Crystal, Space group, Case, Theory, Remark, Result
polar orthorhombic (Pca21) Hf0.5Zr0.5O2 with Y on 6.25% of the cation sites and compensating vacancies on 1.56% of the O sites, -, "(111) film under 0% biaxial strain, one quasirandom Hf15Zr15Y2O63 supercell, lowest of the unconstrained polarization-reversal paths found, 32 f.u. reversed", LDA, not checked against measurements, ferroelectric switching barrier 36.2 meV per formula unit
heavily O-doped GaN (P6₃mc) at a doping level of 9.2×10²⁰ cm⁻³ (2.08% of N replaced), -, "non-SOC calculation, ordered array of neutral impurities, host at its undoped r2SCAN lattice constants", r2SCAN, not checked against measurements, free-electron density normalized to the dopant density (n/N_dop) 1
*SiHI → *SiI + *H over Cu(111), -, -, optB88-vdW//rev-vdW-DF2, not checked against measurements, reaction energy with each species adsorbed separately 0.11 eV
indium gallium zinc oxide, P2/m, "Ga self-interstitial (Ga(i)), no cation disorder, net spin moment 1 μB in charge state +2 and 0 μB in charge state +1, charge state +1 being a metastable configuration", HSE06, one charge is never the lowest (negative U); the same atoms are lower as another defect, mass-weighted lattice relaxation ΔQ between the +2 and +1 charge states 1.72 amu^½ Å; largest shift in atomic position between the relaxed +2 and +1 charge states 0.13 Å
*CH2CHC → *CHCHC + *H over Ir(211), -, -, optB88-vdW//rev-vdW-DF2, not checked against measurements, reaction energy with each species adsorbed separately -0.56 eV
an isolated pair of neutral Ca and Cs atoms, -, "lowest electronic state found, relative to the separate atoms", scalar-relativistic LDA, not checked against measurements, potential energy of interaction with the atoms 0.6 Å apart 1048.8 eV; potential energy of interaction with the atoms 0.7 Å apart 631.0 eV; potential energy of interaction with the atoms 0.8 Å apart 406.9 eV; potential energy of interaction with the atoms 0.9 Å apart 275.7 eV; potential energy of interaction with the atoms 1 Å apart 190.9 eV; potential energy of interaction with the atoms 1.1 Å apart 131.8 eV
charge-compensated Er-doped tetragonal ZrO2 (P42/nmc) with Er on 6.25% of cation sites and vacancies on 1.56% of O sites, -, "coherent with the (001) plane of the polar phase at -2% biaxial strain, in its own most stable orientation, one SQS supercell (Zr30Er2O63)", r2SCAN, the same calculation in r2SCAN+rVV10 missed its lab check, "mean static dielectric constant at fixed strain 37.5; static permittivity normal to the film at fixed strain, with its fourfold axis in the film's plane 48.9; smallest principal component of the clamped static dielectric tensor 20.5; middle principal static relative permittivity at fixed strain 42.1; largest principal static εr at constant strain 49.9"
bare Mo(110) surface, -, "H2 adsorbed on a full inhibitor layer of benzenethiol (bound by PhSH → C6H5* + S* + ½ H2; 2.0 per nm²), supercell area of 1.54 nm²", transition-state theory on r2SCAN+rVV10, this method missed its lab check on layers' densities and losses, log10(ν_des / s⁻¹) for desorption of the intact molecule at 250 °C 12.7; log10 of the rate constant for non-dissociative desorption in s⁻¹ at 150 °C 12.9; log10 of the rate constant for non-dissociative desorption in s⁻¹ at 250 °C 12.9; log10 of the rate constant for non-dissociative desorption in s⁻¹ at 350 °C 12.8; log10 of the rate constant for non-dissociative desorption in s⁻¹ at 450 °C 12.8
Sb_6 adsorbed on F-covered α-cristobalite SiO2(101) (4.9 F/nm²), -, "most stable cluster geometry obtained, surface reaction not included", rev-vdW-DF2, the same calculation in r2SCAN+rVV10 missed its lab check, "Eb/n relative to isolated adatoms (positive = attractive) 2.29 eV; energy required to detach a single atom from the cluster onto the bare surface as an isolated adatom 2.77 eV; mean adsorption energy per atom relative to free atoms (positive = exothermic) 2.45 eV; E_frag (4 + 2 atoms, fragments adsorbed) 1.15 eV; E_frag (3 + 3 atoms, fragments adsorbed) 2.72 eV"
"e + Pt(CO)2(PH3) → PH3 + Pt(CO)2+ + 2e (dissociative ionization, gas phase)", -, -, ωB97M-V//ωB97X-D3(BJ), not checked against measurements, thermochemical threshold at 0 K 9.60 eV
SiH(CH3)2_ads on tungsten (110), -, -, rev-vdW-DF2, -, net Bader charge of the adsorbate -0.31 e; adsorption-induced work function shift Δφ for a surface area of 1.14 nm² per adsorbate -0.59 eV; highest harmonic wavenumber of the adsorbate 3032 cm^-1
bare Ru(0001) surface, -, "reaction Ru(EtCp)(dmpd) → C14H19Ru* + H* (by C-H scission; Ru(EtCp)(dmpd) = (2,4-dimethylpentadienyl)(ethylcyclopentadienyl)ruthenium) at a full inhibitor layer of trimethoxy(propyl)silane (bound by Si(nPr)(OMe)3 → SiC6H15O3* + ½ H2; 1.9 per nm²), less one molecule per cell,, 1.57 nm² supercell, gas pressure 10 Pa", transition-state theory on rev-vdW-DF2//r2SCAN+rVV10, not checked against measurements; with estimated vibrations, "Arrhenius activation energy Ea with the adsorbed state as initial state, T = 250 °C 0.23 eV; log10 of the first-order rate constant for reaction of the adsorbed species, in s⁻¹, at 250 °C 10.9; log kb (base 10, backward reaction, s⁻¹) at 250 °C 7.6; log10 of the reaction probability at 250 °C 0.0"
*CH2NH2 → *CH2NH + *H over Rh(111), -, -, r2SCAN+rVV10//rev-vdW-DF2, the same calculation in rev-vdW-DF2 missed its lab check; the slab's lower magnetic state isn't used, forward activation barrier from the adsorbed reactant 1.28 eV
monoclinic ZrO2, P21/c, "interstitial O, charge +1, spin 1/2, about C1 symmetry, nucleus: O with 1 O at 1.36 Å and 3 Zr at 2.19 to 2.79 Å, part of the defect and with the most spin", PBEsol on HSE06 geometries, this charge is never the stable one, "isotropic ¹⁷O HFCC -20.6 MHz; oxygen-17 anisotropic hyperfine constant b, defined by A∥ = a + 2b -82.8 MHz; Voronoi spin population of the atom 0.456 electrons"
the aqueous cleavage of the Ga-Sb bond of GaCl2(H2O)-SbH2 (a cluster model of GaSb) by acid hydrolysis with H3O⁺, -, "3 further explicit waters, etchant at 1 mol/L, hydrolysis", LC-ωPBE-D3(BJ)/SMD//B3LYP-D4, this method missed its lab check; includes the metal's uptake of water; the metal may hold too few waters, "complexation free energy at 25 °C (reactant complex minus separated reactants) 24.5 kJ mol⁻¹; Gibbs energy of the first transition state relative to the separated reactants (2 H transfers, 25 °C) 73.8 kJ/mol; free energy ΔG of the uncleaved intermediate (no group other than water added to the metal) measured from the separate reactants at 25 °C 36.7 kJ mol⁻¹; free energy of the second transition state (Ga–Sb bond breaking) relative to the isolated reactants at 25 °C 64.7 kJ mol⁻¹; Gibbs free energy of the product complex relative to the separated reactants at 25 °C 21.5 kJ mol⁻¹"
gaseous ZnH(OiPr), -, name: hydrido(isopropoxo)zinc, ωB97M-V//ωB97X-D3(BJ), -, "E(cation, optimized) − E(cation, neutral geometry) -0.37 eV"
amorphous Si36F8O68 representing fluorosilicate glass (SiOF) with 7 at.% F, -, "reaction Si-O + HF → Si-F + H-O of one molecule with one Si-O bond, for one representative 1.62 Å Si–O bond, attacked Si coordinated by 4 O, leaving O by 2 Si, Si–O–Si angle 142°", r2SCAN+rVV10, this method missed its lab check on reaction energies; the glass is a bond-switching model, free energy change of the reaction at 25 °C with every gaseous species at 1 bar 0.53 eV; free energy change of the reaction at 400 °C with every gaseous species at 1 bar 1.08 eV; free energy change of the reaction at 900 °C with every gaseous species at 1 bar 1.78 eV
wurtzite GaN with Sr on 8.33% of the cation sites and Si on 8.33% of the cation sites, -, "stress-free, one quasi-random Ga40Sr4Si4N48 cell", r2SCAN+rVV10, -, CN_eff(N) 3.6; mean bond distance of N to its bonded neighbours 1.928 Å
ionization equilibrium [NbOF(OH)3(H2O)]⁻ ⇌ H⁺ + [NbOF(OH)4]²⁻ in water, -, -, r2SCAN-D4/SMD//B3LYP-D4 with 12 explicit outer waters, the same calculation in ωB97M-V/SMD missed its lab check; the method's mean absolute error on like measurements is 2.6 log units, pKa (25 °C) 4.6
amorphous HfO2 with 6.7 OH per nm², -, "tetrakis(dimethylamido)hafnium adsorbed on a full inhibitor layer of trimethoxy(phenyl)silane (bound by SiPh(OMe)3 + H* → SiC8H11O2* + CH4O; 2.5 per nm²), less one molecule per cell,, 1.19 nm² cell", transition-state theory on optB88-vdW//r2SCAN+rVV10, not checked against measurements; one patch of a glass that a learned potential made; the reference layer relaxed to a lower form; with estimated vibrations, Arrhenius desorption activation energy of the intact molecule at 250 °C 1.13 eV; log10 of the rate constant for non-dissociative desorption in s⁻¹ at 150 °C 5.6; log10 of the rate constant for non-dissociative desorption in s⁻¹ at 250 °C 8.2; log10 of the rate constant for non-dissociative desorption in s⁻¹ at 350 °C 9.9
neutral Re atom interacting with a neutral Hg atom in vacuum, -, "ΔE = E_pair − ΣE_atom, lowest electronic state identified", scalar-relativistic MP2, "not checked against measurements; lacks spin-orbit coupling, which matters here", potential energy of interaction with the atoms 2.4 Å apart 1.067 eV; potential energy of interaction with the atoms 2.6 Å apart 0.355 eV; potential energy of interaction with the atoms 2.8 Å apart 0.031 eV
clean Si-Co-Si trilayer-terminated CoSi2(111), -, "Si atom (in SiH3; bonded to 3 H, and to Co and Si of the surface) of reacted Si2H6 (split into SiH3 (on Co) and SiH3 (on Co and Si)), adsorption density 0.91 nm⁻²", r2SCAN on r2SCAN+rVV10 geometries, other products may be lower, "net Bader charge of the silicon atom in the ground state 1.82 e; Bader atomic charge q(Si) in the core-hole final state, hole charge counted 0.77 e; increase in the adsorbate's Bader electron population with the core hole (an overestimate of the charge transfer) 1.09"
interstitial oxygen near the interface between amorphous SiO2 and the underlying amorphous InGaZnO4, -, "1.7 Å into the amorphous InGaZnO4 from interface 2, bonded to 1 O at charge +2, bonded to 1 Ga + 1 In + 1 Zn at charge -2", HSE06, one site in one model; one charge is only metastable; the glass itself may hold the carrier; not converged with the cell's size; this method missed its lab check, "0/-1 CTL referenced to the VBM of amorphous InGaZnO4 2.68 eV; EC − Et (0/-1, a-InGaZnO4) -0.05 eV; 0/-1 CTL referenced to the VBM of amorphous SiO2 3.84 eV; EC − Et (0/-1, a-SiO2) 3.63 eV"
"polar orthorhombic (Pca2_1) Hf0.5Zr0.5O2, Gd on 3.12% of cation sites, Sc on 3.12% of cation sites, compensating O vacancies on 1.56% of O sites", -, "zero stress, single Hf15Zr15GdScO63 SQS cell, homogeneous polarization switching with polar and spacer layers interchanged", PBEsol, not checked against measurements, "energy offset of the reversed-polarization state from the starting state, without dopant migration 11.6 meV per formula unit; ½ΔP on switching, c-axis component 49.2 μC/cm²"
the reaction CHNH* → CH* + NH* on Al/Ir-terminated IrAl(110), -, -, optB88-vdW//rev-vdW-DF2, not checked against measurements, reaction energy with each species adsorbed separately 0.24 eV
cyclo[CH(SiH3)CHCHCHCH]* → Cp(ads) + SiH3* on the Si-terminated (111) surface of NiSi2, -, -, r2SCAN+rVV10//rev-vdW-DF2, not checked against measurements, reaction energy with each species adsorbed separately -0.18 eV
In4AsP3, P-43m, "interstitial C, an ordered alloy", r2SCAN+rVV10 with HSE06 band edges, a charge may not be stable; a lower state may be missing, upper limit of the stable charge-state range 2 e
bulk MnCl2, R-3m, etch reaction MnCl2(s) + PMe3(g) → MnCl2(PMe3)(g), HSE06-D3(BJ)//r2SCAN+rVV10, only r2SCAN+rVV10 has a lab check's verdict, net reaction energy per atom removed 1.23 eV
surface step SiCl2OC(CH3)(CHC(CH3)(O))* → acac* + SiCl2* on the Ni/Si-terminated NiSi(111) surface, -, acac: acetylacetonate, optB88-vdW//rev-vdW-DF2, the same calculation in rev-vdW-DF2 missed its lab check; the surface itself rearranges, forward activation barrier from the adsorbed reactant 1.06 eV
a free-standing (011) film of 8 cation layers cut from polar orthorhombic (Pca21) Hf0.5Zr0.5O2, -, "polar axis c, Hf and Zr in alternate planes, with 1 H2O taken up on each face per 37 Å² cell", r2SCAN+rVV10, not checked against measurements, "relative energy of the parent bulk polymorph, referenced to bulk monoclinic P21/c 38.7 meV per cation"
Pd3Bi, Pmma, "r2SCAN structure, axes c < b < a", PBEsol, -, areal ballistic conductance for transport normal to the (111) plane 0.384 ×10¹⁵ S/m²
an isolated pair of neutral Si and Ta atoms, -, "lowest electronic state found, head-on collision, by centre-of-mass energy", scalar-relativistic CCSD(T), not checked against measurements, minimum interatomic separation R_min in a collision at 300 eV 0.794 Å; minimum interatomic separation R_min in a collision at 1000 eV 0.561 Å